* interface-adjacent H interstitial in the HfO₂/GaAs(110) heterostructure, 0.2 Å into the GaAs from interface 2, the lower (110) face of GaAs against HfO2, bonded to 1 O at charge +1, bonded to 2 Hf at charge -1: r2SCAN (remark: one site in one model; its depth differs with its charge; the same calculation in HSE06 missed its lab check) effective Hubbard correlation energy U of the defect at charge 0 -1.50 eV
* individual Ag adatom on the (110) face of silver: transition-state theory on PBEsol with r2SCAN+rVV10's prefactor (remark: the same calculation in r2SCAN+rVV10 missed its lab check on barriers; the prefactor is assumed, and may be tenfold off) adatom-surface atom exchange rate per path at 25 °C 2.6e+06 s⁻¹, adatom-surface atom exchange rate per path at 100 °C 3.8e+07 s⁻¹, adatom-surface atom exchange rate per path at 250 °C 8.2e+08 s⁻¹, adatom-surface atom exchange rate per path at 400 °C 4.5e+09 s⁻¹